DFT results

Within r2SCAN ΔSCF on r2SCAN+rVV10 geometries, a surface Ru atom (bonded to O and 9 Ru, and to Zn of the adsorbate; 1.1 Å below the adsorbate-free surface's top heavy atom; one of 3 alike) beside the adsorbed product of the step ZnEt2 → ZnEt* + Et* on Ru(0001), with a quarter layer of O in hcp hollows (2×2) (coverage 0.99 per nm²) (remark: its lab check passed, but had no case like this; the product may have lower forms) is found to have a Ru 3d5/2 core-level binding energy (CLBE, Fermi-level reference, aligned to one measured peak) of 280.02 eV, a XPS chemical shift of Ru 3d5/2 from the substrate component of 0.02 eV, an initial-state component of the Ru 3d5/2 binding energy shift with respect to the substrate line of 0.08 eV and a Ru 3d5/2 final-state shift vs. the substrate line of -0.06 eV.

the surface reaction CHCHCHCHC(ads) + O(ads) → CHCHCCHC(ads) + OH(ads) on Co(0001) was studied in optB88-vdW//rev-vdW-DF2 (remark: not checked against measurements), where its ΔE of reaction with adsorbates at infinite separation equals 0.43 eV.